DFT results

Calculations on neutral Co on the B site (CoB) in tetragonal CoFeLaB2 (space group I-4m2, No. 119) (25-atom supercell, referenced to the pure elements) with r²SCAN+rVV10 yield a formation energy of 2.97 eV.

With r²SCAN-L, we obtain for neutral C in an interstitial position (C_i) in tetragonal Pt3IrLa2Si4 (space group P-4m2, No. 115) (40-atom supercell, referenced to the pure elements) (remark: doubtful: it includes the strain energy of another functional's geometry) a formation energy of 2.63 eV.

With DFT-r2SCAN, we obtain for the neutral S vacancy (VS) (site 3 of 3) in monoclinic ordered ZnS0.375Te0.625 (space group Pm, No. 6) (32-atom supercell, referenced to the pure elements) a formation energy of 3.96 eV.

Calculations on neutral Li on the Na site (LiNa) in trigonal AcLi2NaP2 (space group P-3m1, No. 164) (54-atom supercell, referenced to the pure elements) with DFT-r2SCAN yield a formation energy of -0.25 eV.

With DFT-HSE06, we obtain for the neutral Hf vacancy (VHf) (8-fold site) in trigonal Al2Cu3CoHf2 (space group P3m1, No. 156) (32-atom supercell, referenced to the pure elements) (remark: doubtful: it includes the strain energy of another functional's geometry) a formation energy of 3.60 eV.

Calculations on neutral Al on the Cu site (AlCu) in orthorhombic Al4CuNi2Pt (space group Pmmm, No. 47) (32-atom supercell, referenced to the pure elements) with PET-OMat-S (machine-learned potential) yield a formation energy of 0.74 eV.

With DFT (LDA), we obtain for the neutral Cu vacancy (VCu) (site 2 of 2) in hexagonal CuAu2 (space group P-62m, No. 189) (Au-rich environment, 27 atoms per supercell) (remark: doubtful: it includes the strain energy of another functional's geometry) a formation energy of 1.12 eV.

With PET-OMat-S (machine-learned potential), we obtain for neutral H in an interstitial position (H_i) in triclinic CuCa2SrF8 (space group P-1, No. 2) (36-atom supercell, referenced to the pure elements) a formation energy of -0.37 eV.